{"compound": "Hg2SnGeAs2P2", "space_group": "C2", "method": "MS-B86bl", "mixing energy relative to Hg2SnGeP4 and Hg2SnGeAs4 in the I-4 structure [meV/atom]": 6.477}